First-principles data

We ran r2SCAN-D4//ωB97X-D3(BJ) on the reactant complex of the gas-phase ligand exchange SiH2(CH3)(N(CH3)2) + AlH3 → SiH3N(CH3)2 + AlH2(CH3) (spin singlet) (remark: not checked against measurements) and found that its enthalpy change from the free reactants at 298 K is -123.1 kJ/mol. When the product complex of the gas-phase reaction Ru(EtCp)(dmpd) + SiH(NH2)3 → RuH(EtCp) + Si(NH2)3(CH(C(CH2)(CH3))2) (singlet; second reactant: a molecular model of a hydride on nitride; surface modeled: silicon nitride; dmpd: 2,4-dimethylpentadienyl) is calculated with ωB97M-V//ωB97X-D3(BJ) (remark: not checked against measurements), the enthalpy change from the free reactants at 298 K is 1.9 kJ/mol. When an oxidative-addition intermediate for W(CO)5(g) + GeH4(g) → WH(GeH3)(CO)5(g) (2S+1 = 1, both reactant-side and product-side bonds present) is calculated with r2SCAN-D4//ωB97X-D3(BJ) (remark: not checked against measurements), the enthalpy change from the free reactants at 298 K is -84.8 kJ/mol. When the reactant complex of the gas-phase protolysis Rh(Me-amd)(CO)2 + HBr → RhBr(CO)2 + HMe-amd (singlet; HMe-amd: N,N'-dimethylacetamidine, Me-amd: N,N'-dimethylacetamidinate) is calculated with PBE0-D3(BJ)//ωB97X-D3(BJ) (remark: not checked against measurements), the enthalpy change from the free reactants at 298 K is -39.5 kJ/mol. When the pre-reaction complex of the gas-phase ligand exchange MoO2Br2 + In(CH3)3 → MoO2(CH3)Br + In(CH3)2Br (spin singlet) is calculated with r2SCAN-D4//ωB97X-D3(BJ) (remark: not checked against measurements), the enthalpy change from the free reactants at 298 K is -28.2 kJ/mol. When the pre-reaction complex of the gas-phase ligand exchange TaH2Cl3 + AlH3 → TaH3Cl2 + AlH2Cl (spin singlet) is calculated with PW6B95-D3(BJ)//ωB97X-D3(BJ) (remark: not checked against measurements), the enthalpy change from the free reactants at 298 K is -146.8 kJ/mol. When the reactant complex of the gas-phase protolysis AlF3 + (CH3)3CNH2 → Al((CH3)3CNH)F2 + HF (singlet) is calculated with PBE0-D3(BJ)//ωB97X-D3(BJ) (remark: not checked against measurements), the enthalpy change from the free reactants at 298 K is -188.4 kJ/mol. We ran PBE0-D3(BJ)//ωB97X-D3(BJ) on the product complex of the gas-phase reaction CoCp2 + SiF(OSiH3)3 → CoCpF + Si(OSiH3)3(cyclo[CHCHCHCHCH]) (doublet; second reactant: a molecular model of a fluoride; surface modeled: silica) (remark: not checked against measurements) and found that its enthalpy change from the free reactants at 298 K is 131.6 kJ/mol. When the reactant complex of the gas-phase abstraction Sc(Me-amd)3 + OH → Sc(CH3NC(CH3)NCH2)(Me-amd)2 + H2O (doublet; Me-amd: N,N'-dimethylacetamidinate) is calculated with PW6B95-D3(BJ)//ωB97X-D3(BJ) (remark: not checked against measurements), the enthalpy change from the free reactants at 298 K is -146.0 kJ/mol. When the product complex of the gas-phase ligand exchange Ir(acac)(cod) + AlI3 → Ir(cod)I + Al(acac)I2 (singlet; acac: acetylacetonate, cod: 1,5-cyclooctadiene) is calculated with ωB97M-V//ωB97X-D3(BJ) (remark: not checked against measurements), the enthalpy change from the free reactants at 298 K is -249.6 kJ/mol. We ran r2SCAN-D4//ωB97X-D3(BJ) (ωB97X-V for some structures) on the product complex for the gas-phase ligand-exchange reaction WHBr4 + AlH3 → WH2Br3 + AlH2Br (S = 1/2) (remark: not checked against measurements; strong spin-orbit coupling is left out) and found that its enthalpy change from the free reactants at 298 K is -218.4 kJ/mol. We ran PW6B95-D3(BJ)//ωB97X-D3(BJ) on the reactant complex of the gas-phase protolysis Al(CH3CH(CH3)O)(CH3)2 + N2H4 → Al(CH3CH(CH3)O)(NH2NH)(CH3) + CH4 (singlet) (remark: not checked against measurements) and found that its enthalpy change from the free reactants at 298 K is -105.7 kJ/mol. When the reactant complex of the gas-phase ligand exchange AlHCl2 + AlH3 → AlH2Cl + AlH2Cl (spin singlet) is calculated with PW6B95-D3(BJ)//ωB97X-D3(BJ) (remark: not checked against measurements), the enthalpy change from the free reactants at 298 K is -129.9 kJ/mol. We ran r2SCAN-D4//ωB97X-D3(BJ) on the product complex of the gas-phase ligand exchange Ta(CH3)4Cl + Al(CH3)3 → Ta(CH3)5 + Al(CH3)2Cl (singlet) (remark: not checked against measurements) and found that its enthalpy change from the free reactants at 298 K is -41.0 kJ/mol. We ran PBE0-D3(BJ)//ωB97X-D3(BJ) on the reactant complex of the gas-phase abstraction Ir(acac)3 + H → Ir(CH3C(O)CHC(CH2)O)(acac)2 + H2 (doublet; acac: acetylacetonate) (remark: not checked against measurements) and found that its enthalpy change from the free reactants at 298 K is -2.6 kJ/mol. When a reaction intermediate for the protolytic cleavage IrF5I + HI → IrF4I2 + HF (gas phase) (S = 3/2, reacting bonds limited to Ir-F (old) and H-F (new)) is calculated with PBE0-D3(BJ)//ωB97X-D3(BJ) (remark: not checked against measurements; strong spin-orbit coupling is left out), the enthalpy change from the free reactants at 298 K is -86.9 kJ/mol. When an intermediate minimum on the potential energy surface for the gas-phase ligand exchange TiHBr3 + BH3 → TiH2Br2 + BH2Br (2S+1 = 1, both reactant-side and product-side bonds present) is calculated with PBE0-D3(BJ)//ωB97X-D3(BJ) (remark: not checked against measurements), the enthalpy change from the free reactants at 298 K is -107.9 kJ/mol. When an intermediate of the gas-phase reaction Ru(cyclo[CHCHCHCHN])(EtCp) + Si(NH2)4 → Ru(cyclo[CHCHCHCHN])(NH2) + Si(NH2)3(cyclo[C(CH2CH3)CHCHCHCH]) (singlet, with both the old and the new bonds; second reactant: a molecular model of an amino group; surface modeled: silicon nitride) is calculated with r2SCAN-D4//ωB97X-D3(BJ) (remark: not checked against measurements), the enthalpy change from the free reactants at 298 K is 186.0 kJ/mol. When the reactant complex of the gas-phase reaction HfCpCl3 + Si(NH2)(OSiH3)3 → Hf(NHSi(OSiH3)3)CpCl2 + HCl (singlet; second reactant: a molecular model of an amino group on oxide; surface modeled: silicon oxynitride) is calculated with PBE0-D3(BJ)//ωB97X-D3(BJ) (remark: not checked against measurements), the enthalpy change from the free reactants at 298 K is -87.2 kJ/mol. We ran PBE0-D3(BJ)//ωB97X-D3(BJ) on the reactant complex of the gas-phase reaction Mo(MeCp)(CO)(NO) + SiF(OH)(OSiH3)2 → MoH(OSiF(OSiH3)2)(MeCp)(CO)(NO) (singlet; second reactant: a molecular model of a silanol beside a fluoride; surface modeled: silica) (remark: not checked against measurements) and found that its enthalpy change from the free reactants at 298 K is -175.0 kJ/mol. We ran PBE0-D3(BJ)//ωB97X-D3(BJ) on the product complex of the gas-phase abstraction Rh(MeCp)(chd) + O → Rh(cyclo[C(CH2)CHCHCHCH])(chd) + OH (triplet; chd: 1,3-cyclohexadiene) (remark: not checked against measurements) and found that its enthalpy change from the free reactants at 298 K is -193.0 kJ/mol. When the prereaction complex for gas-phase formation of MoO(PH2)Cl3 and HCl from MoOCl4 and PH3 by protonolysis (spin singlet) is calculated with r2SCAN-D4//ωB97X-D3(BJ) (remark: not checked against measurements), the enthalpy change from the free reactants at 298 K is -32.4 kJ/mol. When the reactant complex of the gas-phase oxidative addition RhH(CO)3 + N2H4 → RhH(NH2)2(CO)3 (singlet) is calculated with ωB97M-V//ωB97X-D3(BJ) (remark: not checked against measurements), the enthalpy change from the free reactants at 298 K is -46.3 kJ/mol. When the product complex of the gas-phase reaction MoO2(acac)2 + Si(NH2)3 → MoO(acac)2 + Si(O)(NH2)3 (doublet; second reactant: a molecular model of a K centre, which is a threefold Si with an unpaired electron; surface modeled: silicon nitride; acac: acetylacetonate) is calculated with r2SCAN-D4//ωB97X-D3(BJ) (ωB97X-V for some structures) (remark: not checked against measurements), the enthalpy change from the free reactants at 298 K is -320.1 kJ/mol. When an intermediate minimum on the potential energy surface for the gas-phase ligand exchange ScBr3 + In(CH3)3 → Sc(CH3)Br2 + In(CH3)2Br (2S+1 = 1, both reactant-side and product-side bonds present) is calculated with r2SCAN-D4//ωB97X-D3(BJ) (remark: not checked against measurements), the enthalpy change from the free reactants at 298 K is -136.5 kJ/mol. When an intermediate of the gas-phase oxidative addition RhCp + PH3 → RhH(PH2)Cp (triplet, with both the old and the new bonds) is calculated with r2SCAN-D4//ωB97X-D3(BJ) (remark: not checked against measurements), the enthalpy change from the free reactants at 298 K is -157.0 kJ/mol. We ran PW6B95-D3(BJ)//ωB97X-D3(BJ) on the product complex of the gas-phase protolysis AlH(CH3)2 + H2O2 → AlH(CH3)(OOH) + CH4 (singlet) (remark: not checked against measurements) and found that its enthalpy change from the free reactants at 298 K is -164.9 kJ/mol. We ran PBE0-D3(BJ)//ωB97X-D3(BJ) on an intermediate of the gas-phase protolysis Ru(Me-amd)2(CO)2 + HI → Ru(Me-amd)I(CO)2 + HMe-amd (singlet, whose only reacting bonds are the old Ru-N and the new H-N; HMe-amd: N,N'-dimethylacetamidine, Me-amd: N,N'-dimethylacetamidinate) (remark: not checked against measurements) and found that its enthalpy change from the free reactants at 298 K is -72.6 kJ/mol. When the product complex for the gas-phase ligand-exchange reaction Hf(CH3)Cl3 + Al(CH3)3 → Hf(CH3)2Cl2 + Al(CH3)2Cl (spin singlet) is calculated with ωB97M-V//ωB97X-D3(BJ) (remark: not checked against measurements), the enthalpy change from the free reactants at 298 K is -69.1 kJ/mol. We ran PBE0-D3(BJ)//ωB97X-D3(BJ) on the pre-reactive complex in the gas-phase reaction of MoCl5 with CH3C(O)OH forming Mo(CH3C(O)O)Cl4 and HCl (S = 1/2) (remark: not checked against measurements) and found that its enthalpy change from the free reactants at 298 K is -79.8 kJ/mol. When the reactant complex of the gas-phase abstraction Co(tmeda)Cl2 + O → Co(CH3N(CH2)CH2CH2N(CH3)CH3)Cl2 + OH (quartet; tmeda: tetramethylethylenediamine) is calculated with ωB97M-V//ωB97X-D3(BJ) (remark: not checked against measurements), the enthalpy change from the free reactants at 298 K is -104.0 kJ/mol. We ran ωB97M-V//ωB97X-D3(BJ) on the product complex for the gas-phase ligand-exchange reaction SiH2I2 + Al(C2H5)3 → SiH2ICH2CH3 + Al(C2H5)2I (spin singlet) (remark: not checked against measurements) and found that its enthalpy change from the free reactants at 298 K is -150.1 kJ/mol.